First-principles data

Compound & Space group & Case & Functional & Remark & Result \\
\hline
YGa2 & P6/mmm, No. 191 & - & r2SCAN meta-GGA & - & density of states within about 0.4 eV of the Fermi energy 0.400 states/eV per atom \\
wurtzite SiC & - & V_{C}×, 36-atom host supercell, Si-rich regime & DFT-LDA & doubtful: it includes the strain energy of another functional's geometry & E_form 4.18 eV \\
ScTaO4 & C2/c & (010) surface, 5.4 Å film & DFT (PBE) & - & theoretical direct band gap 3.703 eV \\
ordered Sn0.5Si0.5O2(1 0 0) surface & Pmn21, No. 31 & t_film = 4.4 Å & DFT-LDA & doubtful: it includes the strain energy of another functional's geometry & specific surface energy 2.28 J m-2 \\
β-Si3N4 & P63/m, No. 176 & O_{N} (site 2 of 2), 1 in every 24 substituted & PBE+D3(BJ) & doubtful: it includes the strain energy of another functional's geometry & substitutional energy 1.26 eV \\
24H-CdI2 & - & isolated sheet, 1L & optB88-vdW & - & electron affinity (EA) 3.91 eV \\
ordered Rb0.5K0.5Sr3 & P-6m2, No. 187 & - & DFT-LDA & - & volume 49.0 Å3/atom \\
ordered Ge0.5SiSn0.5C & P3m1, No. 156 & V_{Ge}× (site 1 of 2), 48 atoms per supercell & r2SCAN+rVV10 & - & density of states within about 0.4 eV of the Fermi energy 0.090 states/eV per atom \\
Hf2ZrC3 & Immm, No. 71 & N_{C} (site 2 of 2), 1 in every 15 substituted & DFT (PBE) & - & substitutional energy -2.09 eV \\
ordered Mo0.75W0.25S1.25Se0.75 & P3m1, No. 156 & S_{Se}× (site 2 of 3), 36 atoms per supercell & HSE06 hybrid DFT & - & theoretical largest energy gap near the Fermi level 1.190 eV; theoretical HOMO-LUMO gap 1.190 eV \\
ordered W0.5Mo0.5N & P3m1, No. 156 & Sb_{W} (site 2 of 2), 1 in every 8 substituted & DFT (PBE) & - & a 5.788 angstrom; c-axis lattice parameter 5.795 angstrom; mean dopant-site bond length (CN = 6) 2.400 angstrom; relative variation of the volume per atom 2.942 % \\
SrH2 & Fm-3m & (311) surface, 10.6 Å film & r2SCAN meta-GGA & doubtful: it includes the strain energy of another functional's geometry & specific surface energy 0.82 J m-2 \\